Simulation summary

Within DD-PBE0, a-In-Ga-Zn-O (In:Ga:Zn = 4:1:1) containing an H_i defect (model 7 (174 atoms/cell), Fermi level at E<sub>C</sub>, reservoir ½H<sub>2</sub>) (remark: a learned potential made the glass; not checked against measurements; includes a lasting rearrangement of the glass) is found to have a minimum formation energy across sites in the -1 charge state (O–H configuration with two electrons trapped nearby) of 0.02 eV.

Within r2SCAN+rVV10, the etch step (*O)SiF3 + CF4(g) → *OCF3 + SiF4(g) (CF4 breaking the last Si-O back bond; once the site has reacted with 1 HF) on α-quartz SiO2(0001) with 9.7 geminal silanols per nm² (1.44 nm² cell) (remark: not checked against measurements) is found to have a ΔE<sub>rxn</sub> with reactants and products at infinite separation of 0.11 eV.

CCC adsorbed at the Si-terminated (011) face of MnP-structured RhSi, with axes b < a < c was studied in rev-vdW-DF2, where its minimum adsorbate–surface C–Si distance equals 1.84 angstrom, its minimum adsorbate–surface C–Rh distance equals 2.19 angstrom and its largest C-C bond length inside the adsorbate equals 1.34 angstrom.

Within r2SCAN-D4//ωB97X-D3(BJ), the gas-phase dissociative electron attachment e⁻ + AlH2(SiH3) → AlH(SiH3)⁻ + H (remark: not checked against measurements) is found to have a 0 K thermochemical threshold energy of 1.96 eV.

the reaction Al(CH3)2Br* → Al(CH3)2* + Br* on Al-terminated Al3Ti(110) was studied in optB88-vdW//rev-vdW-DF2 (remark: the same calculation in rev-vdW-DF2 missed its lab check; an adsorbate has partly split; only an estimate, as no saddle converged; the top lies below the separated reactants or products), where its reaction barrier measured from the adsorbed reactant equals -0.06 eV.

the electron-induced heterolytic cleavage AlClBr<sub>2</sub> → AlClBr⁺ + Br⁻ in the gas phase was studied in r2SCAN-D4//ωB97X-D3(BJ) (remark: not checked against measurements), where its 0 K thermochemical threshold energy equals 8.64 eV.

The reaction [C4H9S]* + Ru(tmm)(CO)3 → [C4H9S]Ru(tmm)(CO)2* + CO (Ru(tmm)(CO)3 = tricarbonyl(trimethylenemethane)ruthenium) at a full inhibitor layer of butanethiol (bound by BuSH → C4H9S* + ½ H2; 5.6 per nm²) on clean (100)-oriented TiN surface (supercell area 1.78 nm², p<sub>gas</sub> = 10 Pa) was studied in transition-state theory on optB88-vdW//r2SCAN+rVV10 (remark: not checked against measurements; from a constrained structure, not a true saddle; the reference layer relaxed to a lower form; with estimated vibrations), where its log10 of the reaction probability at 250 °C equals -51.9.

CHCCHCCCHCHO on Ru(10-11) was studied in rev-vdW-DF2, where its minimum adsorbate–surface C–Ru distance equals 2.03 angstrom, its minimum adsorbate–surface O–Ru distance equals 2.00 angstrom, its largest C-C bond length inside the adsorbate equals 1.43 angstrom and its d(C–O) in the adsorbate equals 1.32 angstrom.

solid Fe(tBu-amd)2 (molecular crystal, space group Aea2, 2 formula units per primitive cell) was studied in r2SCAN+rVV10//rev-vdW-DF2 (remark: the same calculation in rev-vdW-DF2 missed its lab check on differences between like compounds; melting and decomposition are ignored; a very soft mode may overstate the entropy and pressure), where its log10 of the vapor pressure in Pa at 25 °C equals -3.6, its log10 of the vapor pressure in Pa at 50 °C equals -1.8, its log10 of the vapor pressure in Pa at 100 °C equals 1.1, its log10 of the vapor pressure in Pa at 150 °C equals 3.3 and its sublimation temperature at 1 Torr vapor pressure equals 394 K.

A Ga atom (with a share of the trapped electrons; neighbours O at 1.89, 1.93 and 1.94 Å; nearest metal Zn at 2.82 Å; 1.9 Å from the defect) at an O vacancy (charge 0; the missing O was bonded to 2 In, 1 Ga and 1 Zn; nearest metals Zn at 1.8 Å, Ga at 1.9 Å, In at 2.6 Å, In at 2.6 Å and Ga at 3.3 Å) in amorphous InGaZnO4 of low density (4.75 g/cm³) was studied in r2SCAN ΔSCF (remark: not checked against measurements; a learned potential made the glass), where its core-electron binding energy shift ΔCEBE of Ga 2p from the Ga mean in the defect-free film equals -0.93 eV.

the reaction RuF* → Ru* + F* on Ru/Si-terminated CsCl-type RuSi(110) was studied in RPBE//rev-vdW-DF2 (remark: this method puts whole depositions too far uphill), where its reaction energy at infinite separation of the adsorbed species equals 0.15 eV.

the β-Si<sub>3</sub>N<sub>4</sub>(0001) surface with NH<sub>2</sub> and NH densities of 6.0 and 6.0 per nm², after 1.3 HCl per nm² were adsorbed (in-plane supercell area: 1.50 nm2) was studied in HSE06//r2SCAN+rVV10, where its change in the vacuum level from the unmodified surface, with potentials aligned deep in the slab equals 1.75 eV.

6.25 cat.% Sr-doped tetragonal (P42/nmc) ZrO<sub>2</sub> with charge-compensating vacancies on 3.12% of the oxygen sites and the dopants filling consecutive cation planes perpendicular to the c axis of the polar phase (relaxed lattice, Zr<sub>30</sub>Sr<sub>2</sub>O<sub>62</sub> simulation cell) was studied in r2SCAN+rVV10 (remark: not checked against measurements; the tetragonal cell is distorted, and is tetragonal only on average), where its VRH bulk modulus equals 200 GPa and its shear modulus (Voigt–Reuss–Hill average) equals 79 GPa.

Within DFT (LDA), Pca2₁ ZrO<sub>2</sub> with 6.25% Ce on the cation sites ((111) thin film under -3% biaxial strain, one quasirandom Zr<sub>30</sub>Ce<sub>2</sub>O<sub>64</sub> supercell) (remark: not checked against measurements) is found to have a cell length a of 5.155 angstrom, a b lattice parameter of 5.000 angstrom and a lattice constant c of 5.025 angstrom.

Indium substituting for hafnium neighboring an oxygen vacancy (In<sub>Hf</sub>–V<sub>O</sub>) in monoclinic HfO<sub>2</sub> (charge +2, spin 1/2, on the O site with 3 Hf at a mean 2.08 Å, about C1 symmetry, nucleus: Hf with 7 O at 2.04 to 2.27 Å, 2.27 Å from the atom with the most spin) was studied in PBEsol on HSE06 geometries (remark: the isotropic part lacks core polarization), where its isotropic component of the ¹⁷⁷Hf hyperfine tensor equals -13.6 MHz and its axial part (A∥ − A<sub>iso</sub>)/2 of the ¹⁷⁷Hf hyperfine tensor equals -0.49 MHz.

Pd<sub>2</sub>YSi<sub>2</sub> [I4/mmm, No. 139] was studied in DFT (r2SCAN) (remark: not checked against measurements), where its Y s-orbital share of the PDOS at E<sub>F</sub> equals 2 %, its Y p-orbital share of the PDOS at E<sub>F</sub> equals 1 %, its Y d-state weight in the summed PDOS at E<sub>F</sub> equals 27 %, its Si s-orbital share of the PDOS at E<sub>F</sub> equals 4 %, its Si p-orbital share of the PDOS at E<sub>F</sub> equals 28 % and its Si d-state weight in the summed PDOS at E<sub>F</sub> equals 1 %.

A primary knock-on carbon atom in SiC [P6<sub>3</sub>mc, No. 186] (4H polytype, PKA on one of the inequivalent sites with 4 Si nearest neighbors, 192-atom supercell at 0 K, recoil toward a bonded neighbor about 3° off that bond axis, 3° from the closest bond direction, 68° from the c axis, impact parameter 0.1 Å with the Si atom 1.9 Å ahead, single trajectory at a PKA energy of 42.8 eV) was studied in r2SCAN molecular dynamics, where its potential energy relative to the perfect crystal at 2.15 fs equals 7.55 eV, its potential energy relative to the perfect crystal at 3.47 fs equals 24.75 eV, its potential energy relative to the perfect crystal at 5.03 fs equals 29.15 eV, its potential energy relative to the perfect crystal at 7.04 fs equals 8.46 eV, its potential energy relative to the perfect crystal at 11.04 fs equals 6.06 eV and its potential energy relative to the perfect crystal at 15.87 fs equals 11.65 eV.

Within transition-state theory with Eckart tunneling on PBE0-D3(BJ)//ωB97X-D3(BJ), the gas-phase abstraction Ni(tmeda)Cl2 + OH → Ni(CH3N(CH3)CH2CHN(CH3)CH3)Cl2 + H2O (tmeda: tetramethylethylenediamine) (remark: not checked against measurements; spin-contaminated) is found to have a log10 rate constant (cm3 molecule-1 s-1, 100 °C, high-P limit) of -16.3, a log10 rate constant (cm3 molecule-1 s-1, 200 °C, high-P limit) of -15.8, a log10 rate constant (cm3 molecule-1 s-1, 300 °C, high-P limit) of -15.4 and a log10 rate constant (cm3 molecule-1 s-1, 400 °C, high-P limit) of -15.1.

Within LAK on r2SCAN geometries, an O atom (bonded to 2 In and 2 Zn at 1.94 to 2.32 Å) (the higher in coupling of 2 such) in a-InGaZnO (In:Ga:Zn = 2:1:3) (no defects, quench #2) (remark: such values missed their lab check; a learned potential made the glass) is found to have a C_Q(¹⁷O) of -1.25 MHz.

Within B2GP-PLYP-D3(BJ)//ωB97X-D3(BJ), gaseous TiMe3 (name: trimethyltitanium) (remark: not checked against measurements) is found to have an ionisation energy (vertical) of 7.29 eV, an adiabatic ionisation potential (AIP) of 6.86 eV and a VEA of 0.23 eV.

Within PBE0-D3(BJ)//ωB97X-D3(BJ), the gas-phase ion-pair formation e⁻ + Bi(OtBu) → Bi⁻ + OtBu⁺ (rearranged) + e⁻ (remark: not checked against measurements) is found to have a 0 K thermochemical threshold energy of 7.03 eV.

Mo_5 cluster on the clean Ta-terminated θ-TaN(0001) surface (lowest-energy structure lying parallel to the surface) was studied in DFT (PBEsol), where its closest Mo···Mo contact within the cluster equals 2.37 angstrom, its shortest distance to a surface Ta atom equals 2.53 angstrom, its Q<sub>Bader</sub> of the cluster equals -1.43 e, its net Hirshfeld spin moment of the cluster equals 0.0 μ_B and its adhesion energy from a single-point free-cluster reference at the supported geometry (positive if bound) equals 19.57 eV.

Zn-Hf co-doped wurtzite AlN with 16.7% Zn and 16.7% Hf on the cation sites ((0001) film, +1% biaxial strain, one Al<sub>32</sub>Zn<sub>8</sub>Hf<sub>8</sub>N<sub>48</sub> SQS, single-domain) was studied in r2SCAN+rVV10 (remark: not checked against measurements), where its elastic stiffness C<sub>11</sub> equals 310 GPa, its elastic stiffness C<sub>12</sub> equals 135 GPa, its elastic stiffness C<sub>13</sub> equals 122 GPa, its elastic stiffness C<sub>33</sub> equals 242 GPa and its elastic stiffness C<sub>44</sub> equals 100 GPa.

the aqueous cleavage of the B-O bond of B(OH)2-OSi(OH)3 (a cluster model of borosilicate glass) by HF with H3PO4 (associative mechanism, 3 additional explicit waters, preformed etchant complex at 1 mol/L) was studied in PBE0-D3(BJ)/SMD//B3LYP-D4 (remark: this method missed its lab check), where its ΔG‡(25 °C, largest rise from reactants or any earlier minimum) equals 50.4 kJ mol⁻¹ and its log10 of the per-bond transition state theory rate in s⁻¹ at 25 °C with 1 M preformed etchant complex equals 4.0.

Within r2SCAN+rVV10, the band of the O-H stretch of hydrogen-bonded OH bonded to Ge (one mode per cell) at the reacting site after the step O-H* + Hf(NEtMe)4 → O-Hf(NEtMe)3* + HNEtMe on Ge(100)-(2×1):H,OH (one of each per dimer, OH at the same end of every dimer in a row) (slab model with a cell area of 1.3 nm²) (remark: the product may have lower forms) is found to have an average bond length for the stretching mode of 0.989 angstrom, an axial component of the bond's Cartesian interatomic force constant of 37.4 eV/Å² and a H-bond length d(H···N) of 1.92 angstrom.

the gas-phase ion-pair formation e⁻ + GeO2 → GeO⁺ + O⁻ + e⁻ was studied in r2SCAN-D4//ωB97X-D3(BJ) (remark: not checked against measurements), where its 0 K thermochemical threshold energy equals 12.54 eV.

An O atom (of a hydroxyl; neighbours Ga at 1.95 Å (which has 4 O), Zn at 2.02 Å (4 O), Zn at 2.25 Å (5 O); H at 0.979 Å; 0.98 Å from the defect) at interstitial H (charge -1; as a hydroxyl; nearest metals Ga at 2.3 Å, Zn at 2.5 Å, Zn at 2.5 Å, Zn at 2.5 Å and Ga at 2.6 Å) in amorphous In-Ga-Zn oxide (In:Ga:Zn = 4:2:3) was studied in DFT (r2SCAN) (remark: not checked against measurements; a learned potential made the glass; it may ionize in a larger cell; metals trap two of the electrons, and in HSE06 such forms are almost never as stable as charge +1; without the cell's charged background, about 0.2 eV higher per unit of positive charge; with the core hole its sign may differ), where its initial-state contribution to the O 1s binding energy shift from the average over O atoms in the defect-free film equals 1.18 eV and its initial-state O 1s core-level binding energy shift relative to the same atom in the defect-free structure equals 0.94 eV.

the reaction MoH2Cp2* → MoHCp2* + H* on Mo(110) precovered with 11.4 O per nm² (1.75 nm² cell) was studied in optB88-vdW//rev-vdW-DF2 (remark: the same calculation in rev-vdW-DF2 missed its lab check on clean surfaces' barriers; the layer has a lower arrangement that the search missed; the barrier may be far too high, as the path may not begin at the reactant's lowest pose; the layer rearranges into a higher form than its reference, and a lower one may exist; a lower path, on which other bonds change too, may exist; it binds differently on the clean surface), where its ΔE<sub>TS</sub> relative to the clean surface (gas-phase reference for both) equals 3.86 eV.

Within DFT (PBEsol), the step along [011] on the Al-ended (100) surface of NiAl [Pm-3m] (unreconstructed, one layer high, from the vicinal (2 -1 1) surface with terraces 4.0 Å wide, lowest-energy edge termination in PBEsol at midway chemical potentials, whose least coordinated atom is Al with 6 neighbours, stoichiometric, for the Ni atom with 10 neighbours within 2.98 Å) is found to have an outward relaxation perpendicular to the vicinal surface relative to the bulk-terminated position of -0.01 angstrom, an average relative bond-length change Δd/d<sub>bulk</sub> of -1.1 % and a centre of the occupied d band (ε<sub>d</sub> − E<sub>F</sub>) of -2.44 eV.

Within DFT (PBEsol), Ta migration by the vacancy mechanism in hcp Co [P63/mmc] (path: the lowest for long-range travel, on Co's site, paired with a vacancy of Co) (remark: a rival form or path lies close; the same calculation in RPBE missed its lab check) is found to have a lowest principal component of the activation elastic dipole tensor, transition state minus the orientation average of the ground state (positive if the crystal expands) of -2.3 eV, a middle principal value of the elastic dipole difference between the transition state and the orientational average of the ground state, positive for expansion of 4.9 eV and a max. principal value of the migration dipole tensor, transition state minus orientational average of the ground state (> 0 for expansion) of 7.5 eV.

Within rev-vdW-DF2, the reaction CH3CH2CH2* → CH3CHCH2* + H* on Mo/N-terminated β-Mo2N(001) is found to have a C-H bond length in the transition state (breaking bond) of 1.57 angstrom, a rigid-slab imaginary frequency at the first-order saddle point, given as a positive number of 886 cm⁻¹, a transition-state net Bader charge of the adsorbate of -0.56 e and a ΔZPE‡ (forward) of -0.14 eV.

The substitutional-interstitial Ta-N pair (Ta on the Cu site) in Cu [Fm-3m, No. 225] (separated by 1.90 Å, 4 host atoms adjacent to both, 5 Cu around N, 108-site supercell) was studied in DFT (r2SCAN), where its V<sub>rel</sub>(pair) − ΣV_rel(isolated defects) equals 0.8 Å³, its maximum host-atom displacement equals 0.19 angstrom, its q<sub>Bader</sub>(Ta) equals 1.40 e, its minimum Ta-Cu distance equals 2.57 angstrom, its offset Δr(Ta) from the lattice site equals 0.10 angstrom and its q<sub>Bader</sub>(N) equals -1.32 e.